formula & space group & case & method & density of states within about 0.4 eV of the Fermi level [states/eV per atom] \\
\hline
ScNi3Ga2 & P63/mmc, no. 194 & -2% uniaxial strain along [0001] & mTASK & 0.416 \\